Simulation summary

Calculations on Pd6MnNb in No. 123 with r2SCAN yield a magnetic moment per atom of 0.00 Bohr magnetons per atom.